DFT results

## magnesium oxide (MgO), Au on the Mg site (Au_Mg), charge +1, spin 1, about Oh symmetry, nucleus: Mg with 6 O at 2.06 to 2.10 Å, 4.26 Å from the atom with the most spin, mean of 6 alike
r²SCAN on HSE06 geometries results
²⁵Mg NQCC: 0.27 MHz
∫(ρ↑ − ρ↓) dV over the atom's Voronoi cell: 0.010 electrons